Computed values

revPBE run on ordered AlSb₀.₂₅P₀.₂₅As₀.₅ (Pm, monoclinic), neutral arsenic-on-phosphorus antisite (As_P), 32-atom host supercell finished: calculated widest gap near the Fermi level = 0.932 eV, calculated gap between filled and empty levels = 0.932 eV
PET-MAD-S 1.6 (machine-learned potential) run on ScCsBrCl₂ (P4/mmm, tetragonal) finished: volume = 29 Å³/atom
PBEsol run on RuIr intermetallic (R3̄m, rhombohedral), (112̄0) facet, 4.0 Å thick layer finished: density of states within about 0.2 eV of the Fermi level = 1.135 states/eV per atom
PBEsol run on TiW (Cmmm), (100) surface, 9.4 Å film finished: density of states within about 0.2 eV of the Fermi level = 1.396 states/eV per atom